Simulation summary

Crystal & Symmetry & System & Method & Remark & Binding energy of an extra hydrogen atom to the host lattice [eV] & Effective volume of one added hydrogen atom [Å3] & M_tot(host cell + one H atom) − M_tot(host cell) [μB] \\
\hline
TbMgNi & Cmcm & interstitial H & r²SCAN & 4f moments left out & 0.42 & 2.8 & 0.00 \\
ThAl₄ & I4/mmm, tetragonal & interstitial hydrogen & r²SCAN & - & -0.25 & 3.0 & 0.00 \\
SrTbAl₄ & R3̄m, rhombohedral & interstitial hydrogen & BEEF-vdW & 4f moments left out & -0.15 & 3.6 & 0.00 \\
YPd & Pm-3m & interstitial H & r²SCAN & - & 0.30 & 2.3 & 0.00 \\
TiCoGa5 & P4/mmm & interstitial H & r²SCAN & - & -0.89 & 3.6 & 0.00 \\
SrLaAl₆ & P6̄m2, hexagonal & interstitial hydrogen & r²SCAN & - & 0.26 & -2.2 & 0.00 \\
Nd₃Lu₄Mg₁₃ & P4/mmm, tetragonal & interstitial hydrogen & r²SCAN & 4f moments left out & 0.51 & -0.8 & 0.00 \\
Ti₂CoGa₈ & P4/mmm, tetragonal & interstitial hydrogen & r²SCAN & - & -0.89 & 3.9 & 0.00 \\
Sm₆Cu₁₆Al₇ & Fm3̄m, cubic & interstitial hydrogen & r²SCAN & 4f moments left out & 1.27 & -2.2 & 0.00 \\
Ni₇Ga₈ & Pm3̄m, cubic & interstitial hydrogen & r²SCAN & - & -0.73 & 2.6 & 0.00 \\
SmPdCu4 & R3m & interstitial H & BEEF-vdW & 4f moments left out & -0.17 & 2.6 & 0.00 \\
ErAl₂ & P6/mmm, hexagonal & interstitial hydrogen & r²SCAN & 4f moments left out & 0.04 & 0.3 & 0.00 \\
LaNiIn & P6̄2m, hexagonal & interstitial hydrogen & r²SCAN & - & 0.57 & 3.9 & 0.00 \\
CaPrMg₄ & P4/nmm, tetragonal & interstitial hydrogen & r²SCAN & 4f moments left out & 0.64 & -4.9 & 0.00 \\
Pd₉B & P1̄, triclinic & interstitial hydrogen & r²SCAN & - & 0.28 & 3.6 & -0.97 \\
SmPdTl & P6̄2m, hexagonal & interstitial hydrogen & r²SCAN & 4f moments left out & 0.39 & 3.8 & 0.00 \\
BaPt₃ & I4₁/amd, tetragonal & interstitial hydrogen & r²SCAN & - & 0.14 & 4.1 & 0.00 \\
Ba₃SrAl₈ & P4/mmm, tetragonal & interstitial hydrogen & r²SCAN & - & 0.73 & -3.2 & 0.00 \\
DyGa₃ & Pm3̄m, cubic & interstitial hydrogen & BEEF-vdW & 4f moments left out & -0.76 & 5.1 & 0.00 \\
Y5Pd2Pb & I4/mcm & interstitial H & r²SCAN & - & 1.22 & -0.1 & 0.00 \\
Ho₂Ni₂Pb & Cmmm, orthorhombic & interstitial hydrogen & r²SCAN & 4f moments left out & 0.48 & 3.6 & 0.00 \\
ScMg₃ & I4̄3m, cubic & interstitial hydrogen & PBE & - & 0.98 & 1.7 & 0.00 \\
CaAl₄ & I4/mmm, tetragonal & interstitial hydrogen & r²SCAN & - & -0.55 & 2.2 & 0.00 \\
PrOs₄B₄ & P4₂/n, tetragonal & interstitial hydrogen & r²SCAN & 4f moments left out & -0.18 & 2.1 & 0.00 \\